| formula | functional | closest C(ads)–Mo(surf) contact [angstrom] | closest O(ads)–Mo(surf) contact [angstrom] | longest C-C bond length in the adsorbate [angstrom] | adsorbate C–H bond length [angstrom] | adsorbate C–O bond length [angstrom] |
|---|---|---|---|---|---|---|
| CCCHCO/Mo(110) adsorption system | rev-vdW-DF2 | 2.03 | 2.14 | 1.45 | 1.09 | 1.34 |